- hydroxylated α-Al2O3(0001) with 15.3 bridging OH/nm², reaction Fe(CO)5 → Fe(CO)4* + CO (neutral ligand's displacement), 1.37 nm² cell: rev-vdW-DF2//r2SCAN+rVV10 (remark: not checked against measurements) E_ads before reaction (negative = bound) -0.47 eV, reaction energy from separated reactants to separated products 0.76 eV, reaction energy from separated reactants to adsorbed products, before desorption 0.55 eV, E_des of the gaseous product 0.21 eV
- NO adsorbed on Si/Ti-terminated Ti5Si3(0001): detailed balance with unit sticking on RPBE//rev-vdW-DF2 (remark: the same calculation in rev-vdW-DF2 missed its lab check on binding energies; the program warned about an electronic state) log10 k_des(200 °C) in s⁻¹ -21.8, log10 k_des(300 °C) in s⁻¹ -15.1, log10 k_des(400 °C) in s⁻¹ -10.4
- Ge–Si oxidation by H2SO5(aq) in SiGe modeled as the GeH2(OH)-SiH3 cluster, 3 further explicit waters, etchant at 1 mol/L, its parts already together, multistep oxidation: ωB97M-V/C-PCM//B3LYP-D4 (remark: this method missed its lab check; in ωB97M-V/SMD it lies below a neighboring minimum, so is no barrier from that side) Gibbs activation energy ΔG‡ of TS1 measured from the separate reactants (2 H transfers with formation of the Si-O bond, 25 °C) 68.8 kJ mol⁻¹
- OH-terminated amorphous SiO2 (4.1 OH nm⁻²), loss peak (mostly the O-H stretch of hydrogen-bonded OH bonded to Hf and Si) in the infrared difference spectrum (after less before, reacting groups only, field normal to the surface, 20 cm-1 line width) of the step O-H* + O-Hf(OH)3* → (O)2Hf(OH)2* + H2O (earlier: HfCl4 binds at O-H and loses Cl as HCl, then H2O replaces the grafted group's Cl with OH, releasing HCl (three times)), 1.5 nm² cell: r2SCAN+rVV10 (remark: not checked against measurements; one small patch, and a learned potential made the glass; the product may have lower forms) loss of infrared intensity per cell, expressed as that of a single line of equal height 93 km/mol